At the r2SCAN + SOC level, AgK2Sb in Cmcm, orthorhombic (remark: The undoped crystal's own electrons and holes change the coefficient by 10 μV/K or more up to 10¹⁸ per cm³ at 900 K, and the second set's often at heavier doping and lower temperature too. Those values hang on the gap, and on giving electrons and holes the same relaxation time. r2SCAN usually makes a gap too narrow. HSE06 gives these bands a gap of 1.67 eV) shows a undoped Seebeck coefficient (900 K) of -647 μV/K.

At the r2SCAN+rVV10 level, AuAsS in Pca21, orthorhombic (300 K) shows a median speed (heat carriers along the best direction) of 2.0 km/s and a median lifetime (heat carriers along the best direction) of 48 ps.

At the HSE06 + SOC level, electrons in Sr3O(CO4) in I4/mcm shows a Seebeck coefficient at 600 K (doping 1e+18 per cm³) of -780 μV/K, a Seebeck coefficient at 600 K (doping 1e+19 per cm³) of -582 μV/K, a Seebeck coefficient at 600 K (doping 1e+20 per cm³) of -383 μV/K and a Seebeck coefficient at 600 K (doping 1e+21 per cm³) of -183 μV/K.

At the HSE06 + SOC level, holes in BiSbF8 in P21/m shows a Seebeck coefficient at 900 K (doping 1e+18 per cm³) of 793 μV/K, a Seebeck coefficient at 900 K (doping 1e+19 per cm³) of 595 μV/K, a Seebeck coefficient at 900 K (doping 1e+20 per cm³) of 396 μV/K and a Seebeck coefficient at 900 K (doping 1e+21 per cm³) of 196 μV/K.